First-principles data

According to r2SCAN on HSE06 geometries, F on O's site in alpha-Al2O3 (R-3c) (charge 0, spin 1/2, about C2 symmetry, nucleus: Al with 5 O at 1.82 to 2.02 Å, with the most spin, mean of 2 alike) (remark: this charge is never the stable one; the isotropic part lacks core polarization) has a ²⁷Al Fermi contact coupling A_iso of 580 MHz and an axial part b of the aluminum-27 hyperfine interaction (A∥ = A_iso + 2b) of 22.7 MHz.